Ge, interstitial fluorine adjacent to interstitial fluorine, at the measured lattice, charge 0, atom: Ge with 4 Ge at 2.39 to 2.45 Å and 1 F at 2.65 Å, 2.6 Å from the defect; r²SCAN; ground-state q_Bader(Ge) 0.03 e; Bader charge difference Δq of Ge (defective minus pristine crystal) 0.03 e
rutile GeO2 (P42/mnm, #136), nitrogen dopant on an oxygen site adjacent to an oxygen vacancy, charge +1, atom: Ge with 4 O at 1.78 to 1.92 Å and 1 N at 1.79 Å, 1.8 Å from the defect; r²SCAN; ground-state q_Bader(Ge) 2.41 e; Bader charge difference Δq of Ge (defective minus pristine crystal) -0.17 e
RuAl (Pm-3m), Ge migration by the vacancy mechanism, on Al's site, paired with a vacancy of Al; r²SCAN (remark: a structure wasn't relaxed in its final electronic state); Bader charge of Ge in the lowest-energy configuration 0.16 e; Ge magnetic moment in the lowest-energy configuration 0.0 μ_B; ground-state relaxation volume -0.8 Å3; nearest germanium-ruthenium separation in the lowest-energy state 2.54 Å; nearest germanium-aluminum separation in the lowest-energy state 3.01 Å
clean Si0.5Ge0.5(100)-p(2×2) with buckled dimers, surface Ge atom (bonded to Si and 2 Ge; level with the surface's top heavy atom); r2SCAN on r2SCAN+rVV10 geometries (remark: one random arrangement of the alloy); ground-state partial charge on Ge from Bader analysis 0.06 e; Bader charge on Ge in the core-hole state, including the charge of the hole -0.19 e
TiSi2 (Fddd), Ge migration by the vacancy mechanism, on Si's site, paired with a vacancy of Si, axes a < b < c; r²SCAN; Bader atomic charge of germanium in the transition-state configuration -0.65 e; local magnetic moment on Ge in the transition state 0.0 μ_B; transition-state relaxation volume 5.7 Å3; nearest germanium-silicon distance at the transition state 2.56 Å; nearest germanium-titanium distance at the transition state 2.56 Å